DFT results

At the mBEEF level, Bi2 K1 Nb1 Se6 (C2/m) (remark: doubtful: it includes the strain energy of another functional's geometry) shows a ΔH_f of -0.52 eV/atom.
At the r2SCAN+rVV10 level, Au1 Ca1 Ir1 (Imma) shows a ΔH_f of -0.49 eV/atom.
At the r2SCAN+rVV10 level, Hf6 Si1 W1 (Pm-3) shows a ΔH_f of -0.01 eV/atom.
At the PET-OMat-S (machine-learned potential) level, NiPdAu7 (P-31m) shows a ΔH_f of 0.00 eV/atom.
According to DFT (LDA), Ta2Cu3 (I4/mmm) (remark: doubtful: it includes the strain energy of another functional's geometry) has a ΔH_f of 0.14 eV/atom.
According to DFT-PBEsol, Ba1 Si1 Zn2 (P6₃/mmc) has a ΔH_f of -0.17 eV/atom.
At the OFR2 level, Ga1 I5 Na4 (C2/m) (remark: doubtful: it includes the strain energy of another functional's geometry) shows a ΔH_f of -1.27 eV/atom.
At the DFT (LDA) level, C5H8Cl8V2O5 (P21/c) (remark: doubtful: it includes the strain energy of another functional's geometry) shows a ΔH_f of -0.96 eV/atom.
At the DFT-PBEsol level, Br3 Cs1 In1 (R-3) shows a ΔH_f of -1.37 eV/atom.
According to DFT-HSE06, Ca1 O7 Ti2 Zr1 (C2) has a ΔH_f of -3.38 eV/atom. In the lab, Ca1 O7 Ti2 Zr1 (zirconolite, C2/c) shows a formation enthalpy of -3713.8 kJ/mol (298.15 K, oxide melt solution calorimetry).
According to r2SCAN+D3(BJ), Pt1 Ta1 Te4 (P2/m) has a ΔH_f of -0.29 eV/atom.
According to r2SCAN+D4, Al4 As1 N1 P2 (Pmm2) (remark: doubtful: it includes the strain energy of another functional's geometry) has a ΔH_f of -0.77 eV/atom.
According to MACE-MPA-0 (machine-learned potential), Ag2 Al3 Co1 (P3m1) has a ΔH_f of 0.01 eV/atom.
According to DFT-PBEsol, Ge5 In7 (Pmm2) has a ΔH_f of 0.12 eV/atom.
At the PET-OMAD-S (machine-learned potential) level, Zn6SSe2Te3 (Pmm2) shows a ΔH_f of -0.53 eV/atom.
According to PET-OMat-S (machine-learned potential), Bi2 Mg1 Si1 (P4/mmm) has a ΔH_f of 0.29 eV/atom.
According to vdW-DF3-opt1, Cd2 Hg1 Mg2 Te5 (Cm) (remark: doubtful: it includes the strain energy of another functional's geometry) has a ΔH_f of -0.51 eV/atom.
According to DFT-PBEsol, Ba3 Ga3 O14 Sb1 Si2 (P321) has a ΔH_f of -2.56 eV/atom.
According to DFT (LDA), In1 P1 Ru2 (Cmcm) (remark: doubtful: it includes the strain energy of another functional's geometry) has a ΔH_f of -0.33 eV/atom.
According to rVV10, Mo2 Nb1 Se2 Te4 (P3m1) has a ΔH_f of -0.37 eV/atom.
At the DFT-r2SCAN level, Cu8 In1 Sn2 (C2/m) shows a ΔH_f of 0.09 eV/atom.
At the DFT-r2SCAN level, Al1 Ga1 Te2 (I4/mcm) shows a ΔH_f of -0.34 eV/atom.
According to PET-MAD-S 1.6 (machine-learned potential), In2 S5 Sn1 (P1) has a ΔH_f of -0.56 eV/atom.
At the PET-OMAD-S (machine-learned potential) level, In3As2Sb (Immm) shows a ΔH_f of -0.03 eV/atom.